Calculations on SrPbTi2O6 (P4/mmm) (-2% biaxial strain in the (001) plane) with PBEsol yield a computed minimum vertical band gap of 1.977 eV.

Calculations on the strontium titanium lead oxide Sr2TiPbO6 (Fm-3m) with LDA yield a computed minimum vertical band gap of 1.960 eV.